substitutional Si on the Ga site in freestanding GaSe monolayer by HSE06 (remark: such values missed their lab check) → (1-/1+) transition level above the valence band 2.15 eV, (1-/1+) transition level below the conduction band 0.70 eV, ε(+1/-1) vs. vacuum -4.16 eV
gas-phase reaction SiF3Cl → SiF3 + Cl by ωB97M(2)//PBE0-D3(BJ) → bond-breaking enthalpy at 298 K 489.2 kJ/mol